transition state in the aqueous oxidation of the Si-H bond of Si(OSiH3)3-H (a cluster model of silicon's native oxide) by Cl2, 3 further explicit waters, etchant at 1 mol/L, one-step oxidation; at this point: Si-O forms, H-Cl forms, Si-H breaks, Cl-Cl breaks and H transfer; B3LYP-D4/C-PCM; Si–H(leaving group) distance 1.474 Å; modulus of the imaginary frequency ωi 46 cm-1; Si-O distance (forming bond) 2.054 Å; attack angle relative to the bond to the leaving group 80 °